a-In–Ga–Zn–O with cation ratio In:Ga:Zn = 3:1:2, Zn atom (bonded to 5 O; 3.97 Å from the defect) at interstitial H (charge -1; as H on metal; nearest metals In at 1.7 Å, Ga at 1.9 Å, Zn at 2.9 Å, Ga at 3.0 Å and Ga at 3.2 Å) by r²SCAN (remark: not checked against measurements; a learned potential made the glass; usually not the lowest form at this charge; without the cell's charged background, about 0.2 eV higher per unit of positive charge; with the core hole its sign may differ) -> Zn 1s binding energy shift without final-state effects, relative to the Zn average in the defect-free film -0.23 eV, initial-state contribution to the Zn 1s binding energy shift, referenced to the same atom with no defect present -0.02 eV
wurtzite beryllium oxide, Sb dopant on a Be site, +1 charge state, 1 × 10²⁰ defects per cm³, excluding phonon scattering by free carriers by HSE06 (partly with r²SCAN force constants) + T-matrix and Boltzmann transport (remark: the same calculation in r2SCAN missed its lab check on dopants that give free carriers; the defect's scattering is probably a little low) -> avg. phonon-defect relaxation rate 1/τ_def (f = 3 THz) 400 ns⁻¹, avg. phonon-defect relaxation rate 1/τ_def (f = 4 THz) 59 ns⁻¹, avg. phonon-defect relaxation rate 1/τ_def (f = 6 THz) 70 ns⁻¹, avg. phonon-defect relaxation rate 1/τ_def (f = 8 THz) 120 ns⁻¹, avg. phonon-defect relaxation rate 1/τ_def (f = 12 THz) 160 ns⁻¹, avg. phonon-defect relaxation rate 1/τ_def (f = 16 THz) 190 ns⁻¹
an isolated pair of neutral B and V atoms, lowest electronic state found, relative to the separate atoms by scalar-relativistic r²SCAN (remark: not checked against measurements; r2SCAN's free V atom has a configuration that isn't the lowest in CCSD(T)) -> pair potential V(r) at r = 0.6 Å 169.3 eV, pair potential V(r) at r = 0.7 Å 95.54 eV, pair potential V(r) at r = 0.8 Å 53.67 eV, pair potential V(r) at r = 0.9 Å 30.44 eV, pair potential V(r) at r = 1 Å 17.11 eV, pair potential V(r) at r = 1.1 Å 9.452 eV
zinc blende indium phosphide in #216, Gd dopant on an In site, N_defect = 1E+20 cm-3, zero defect charge by r²SCAN + T-matrix and Boltzmann transport (remark: this method missed its lab check) -> κ_lat at 300 K with the defects modeled as pure mass disorder 43.3 W m-1 K-1, LTC at 300 K with the defect modelled solely by changes in interatomic force constants 26.3 W m-1 K-1
Si3N4 layer on the (1-100) surface of GaN, model's only Si atom bonded to four N and one H in the amorphous Si3N4 in a stack by PBEsol on HSE06 geometries (remark: atoms' shifts narrowly missed their lab check; one small model of the interface; the frozen core made Si's shifts 12% too large in test molecules) -> silicon 2p core-level binding-energy shift (initial state) from the average over the amorphous Si3N4 interior -0.08 eV
diamond cubic silicon in #227, substitutional Fe, charge +1, spin 3/2, about Cs symmetry, nucleus: Si with 4 Si at 2.36 to 2.37 Å, 5.98 Å from the atom with the most spin, mean of 2 alike by r²SCAN on HSE06 geometries (remark: not fully relaxed; another electronic state than HSE06's; may be spin-contaminated; sensitive to the k-mesh) -> Voronoi spin population of the atom -0.006 electrons
S substituting for one Co atom at a depth of 0.1 Å in Co/Si-terminated CoSi(100), S moves off-site on relaxation by BEEF-vdW on rescaled rev-vdW-DF2 geometries (remark: the same calculation in rev-vdW-DF2 missed its lab check on pure metals; the clean slab may be magnetic; metastable, as the impurity lies lower away from the site) -> energy of substituting sulfur from gaseous H2S less H2 for cobalt, with the removed atom going to ferromagnetic solid cobalt -0.02 eV
ferroelectric orthorhombic hafnium oxide, F dopant on an O site adjacent to a N dopant on an O site, most stable geometry for each charge state by HSE06 (remark: not checked against measurements) -> lowest principal value of the force dipole tensor at defect charge q = 0 (positive when it dilates the crystal) -1.6 eV, middle principal value of the elastic dipole tensor P_ij at q = 0 (positive = expands the crystal) 5.2 eV, elastic dipole tensor, max. principal value (q = 0, > 0 for expansion) 6.2 eV